First-principles data

According to HISS, a (1 1 0)-oriented Au$_{3}$Ca$_{2}$Sr surface [P4/mmm, #123] (film thickness 12.9 Å) has a density of states within about 0.2 eV of the Fermi level of 0.605 states/eV per atom.
According to HSE06, a cerium-on-zirconium substitution in cubic ZrBaO$_{3}$ [Pm-3m, #221] (1-in-7 replacement) has a substitution energy of 0.78 eV.
According to PBEsol, a (0 0 1)-oriented Sn$_{2}$PdMg$_{2}$ surface [I4$_{1}$/amd, #141] (film thickness 14.7 Å) has a work function of 4.00 eV.
According to r2SCAN+D3(BJ), Br substituting for S (site 1 of 7) in Hf2Zr2S7Se [P3m1] (1 in 28) has a substitution energy of 0.21 eV.
At the PBEsol level, a (110) film of Hf3SiN (about 10 Å thick (on the ordered crystal's own axes), with Zr for the outermost Hf) shows a density of states within about 0.2 eV of the Fermi level of 0.802 states/eV per atom.
At the BEEF-vdW level, Ti$_{6}$N [P-31m, #162] shows a volume of 15.4 Å³/atom.
According to r2SCAN, an indium-on-lead substitution in PbSe$_{2}$ [I4/mcm, #140] (1-in-8 replacement) has a lattice constant a of 6.465 Å, a lattice constant c of 7.761 Å, a mean distance from the doped site to its 8 nearest neighbours of 3.163 Å and a change in volume per atom of -0.910 %.
According to HSE06+D3(BJ), a phosphorus-on-sulfur substitution (site 4 of 4) in Sn$_{3}$ZrS$_{8}$ [P-3m1, #164] (1-in-24 replacement) has a calculated widest gap near the Fermi level of 0.979 eV, a calculated gap between filled and empty levels of 0.979 eV, a net spin moment of the cell of 1 μB and a largest spin moment on one atom of 0.306 μB.
At the EV93 level, the neutral silicon vacancy (site 4 of 6) in GeSi$_{6}$C [Pmm2, #25] (calculated in a cell of 32 atoms) shows a density of states within about 0.4 eV of the Fermi level of 0.115 states/eV per atom.
According to r2SCAN-L, V2Mo2Al3 [R-3m] has an energy of formation of -0.23 eV/atom.
According to SevenNet-l3i5 (machine-learned potential), neutral interstitial gallium in GaBAs$_{2}$ [I-42d, #122] (64-atom cell, chemical potentials of the pure elements) has a defect formation energy of 2.45 eV.
At the LDA+U level, LaSn2O6 [I-42m] shows a density of states within about 0.4 eV of the Fermi level of 0.718 states/eV per atom.
According to r2SCAN+D3(BJ)-ATM, an iodine-on-bromine substitution in Rb$_{2}$SeBr$_{4}$ [I4/mmm, #139] (1-in-16 replacement) has a substitution energy of 0.38 eV.
According to r2SCAN, a zirconium-on-yttrium substitution in tetragonal YSi$_{2}$ (1-in-10 replacement) has a lattice constant a of 3.915 Å, a lattice constant c of 14.82 Å, a mean distance from the doped site to its 12 nearest neighbours of 3.021 Å and a change in volume per atom of -1.298 %.
At the PBEsol level, a bromine-on-fluorine substitution (6-fold site) in Na$_{2}$CsF$_{3}$ [Immm, #71] (1-in-15 replacement) shows a mean distance from the doped site to its 2 nearest neighbours of 2.760 Å and a change in volume per atom of 7.569 %.
At the PBEsol level, a (001)-oriented film of AuY$_{5}$Te$_{4}$ (~9 Å thick, indexed on the ordered crystal's axes, outermost Y replaced by In) shows a mean distance to the nearest neighbour of 2.903 Å, a height between the outermost atoms of 6.285 Å and a distance from a replaced site to the nearest atom of the rest of the film of 2.637 Å.
At the BEEF-vdW level, the SrPdCuGe₂(100) surface [I4̄m2, tetragonal] (6.5 Å slab) shows a calculated band gap of 0.00 eV.
According to optB88-vdW, Ti$_{2}$NbSiC$_{4}$ [P3m1, #156] (remark: doubtful: it includes the strain energy of another functional's geometry) has an energy of formation of -0.19 eV/atom.
According to PBEsol, FeCsI$_{3}$ [C2/m, #12] has a net moment of 0.80 μB/atom.
According to PET-MAD-S 1.6 (machine-learned potential), Ga$_{3}$Zn$_{3}$V [R-3m, #166] has a volume of 15.6 Å³/atom.
At the LDA level, a neutral Mo-on-Ti antisite (site 1 of 2) in Ti2WMoS8 [Pmm2] (24-atom cell, from the pure elements) (remark: doubtful: it includes the strain energy of another functional's geometry) shows a defect formation energy of 0.55 eV.
At the HSE06 level, Sn$_{5}$Pd$_{2}$La$_{4}$ [C2/m, #12] (remark: doubtful: it includes the strain energy of another functional's geometry) shows an energy of formation of -1.00 eV/atom.
According to LDA, Pb substituting for Ca in CaCuBN [P4/nmm] (1 in 8) (remark: doubtful: it includes the strain energy of another functional's geometry) has a substitution energy of 4.73 eV.
At the HSE06 level, Se substituting for O (site 3 of 3) in La2ZnPtO6 [P21/c] (1 in 24) shows a calculated widest gap near the Fermi level of 2.901 eV and a calculated gap between filled and empty levels of 2.901 eV.